formula & space group & case & method & result \\
\hline
CaLa2ZrO6 & R3 & fixed SrLa2ZrO6 cell & DFT (r2SCAN) & static dielectric constant 23.5 \\
MgScZr & P4/nmm & - & DFT (r2SCAN) & phonon-limited resistivity at 300 K 42.6 μΩ cm \\
Hf4Mo & I4/m & - & MACE-MPA-0 (machine-learned potential) & volume 20.9 Å³ per atom \\
ordered In0.25Ga0.25Al0.5Sb & P-42m & - & OFR2 & electron effective mass 0.13 electron masses \\